gaseous Ga(CF3)3, name: tris(trifluoromethyl)gallium by binary-encounter-Bethe (BEB) theory on G0W0 levels//ωB97X-D3(BJ) (remark: not checked against measurements) -> position of the maximum in the electron ionisation cross-section 118 eV